According to r2SCAN, Co$_3$IrAl$_4$ [P4/mmm, no. 123] has a formation energy from the elements of -0.7 eV/atom.
At the r2SCAN level, Na$_6$CoS$_4$ [P6$_3$mc, no. 186] shows a formation energy from the elements of -1.1 eV/atom.
At the r2SCAN level, Hf$_2$FeNiIr$_2$Al$_2$ [P$\bar{4}$m2, no. 115] shows a formation energy from the elements of -0.8 eV/atom.
At the r2SCAN level, SrHf$_3$As$_4$ [P6$_3$/mmc, no. 194] shows a formation energy from the elements of -1.2 eV/atom.
At the r2SCAN level, Y3PtAl3Ge2 [P-62m] shows a formation energy from the elements of -1.0 eV/atom.
At the r2SCAN level, La$_2$Fe$_2$Co$_{15}$ [R$\bar{3}$m, no. 166] shows a formation energy from the elements of 0.0 eV/atom.
At the r²SCAN+U level, MnSeO$_4$ [Pmn2$_1$, no. 31] shows a formation energy from the elements of -1.3 eV/atom.
At the r²SCAN+rVV10 level, KPu$_2$Br$_8$ [P$\bar{1}$, no. 2] shows a formation energy from the elements of -1.8 eV/atom.
At the r²SCAN+rVV10 level, HgGaBr [P3m1, no. 156] shows a formation energy from the elements of -0.3 eV/atom.
At the r2SCAN level, Nb4ZnSi [P4/mcc] shows a formation energy from the elements of -0.3 eV/atom.
At the r²SCAN+rVV10 level, LiRhCl$_4$ [P2/m, no. 10] shows a formation energy from the elements of -1.3 eV/atom.
According to r2SCAN, CoPt3Cu2 [Cmmm] has a formation energy from the elements of -0.2 eV/atom.
At the r²SCAN+rVV10 level, CsZn2Br5 [P21/m, no. 11] shows a formation energy from the elements of -1.3 eV/atom.
According to r2SCAN, GdAuOS [P222$_1$, no. 17] has a formation energy from the elements of -2.1 eV/atom.
According to r²SCAN+rVV10, Li4Sc3NpTe8 [R-3m] has a formation energy from the elements of -1.3 eV/atom.
At the r2SCAN level, Ba3YRh2O9 [P-3m1] shows a formation energy from the elements of -2.3 eV/atom.
According to r2SCAN, BaBiBS$_4$ [P2$_1$/m, no. 11] has a formation energy from the elements of -1.1 eV/atom.
At the r²SCAN+U+rVV10 level, Na$_2$TlMnCl$_6$ [R3, no. 146] shows a formation energy from the elements of -1.6 eV/atom.
At the r2SCAN level, Ba2AlGe2 [C2/m] shows a formation energy from the elements of -0.6 eV/atom.
At the r2SCAN level, Mg3Rh2ZnIn3 [P-62m] shows a formation energy from the elements of -0.3 eV/atom.
According to r2SCAN, Mg3NbPt4 [P4/mmm] has a formation energy from the elements of -0.8 eV/atom.
According to r²SCAN+rVV10, SrSbBr [P2$_1$/m, no. 11] has a formation energy from the elements of -1.7 eV/atom.
At the r²SCAN+rVV10 level, BaAu$_2$InS$_4$ [I222, no. 23] shows a formation energy from the elements of -0.9 eV/atom.
At the r²SCAN+rVV10 level, TlBa$_2$BiS$_5$ [Cmc2$_1$, no. 36] shows a formation energy from the elements of -1.4 eV/atom.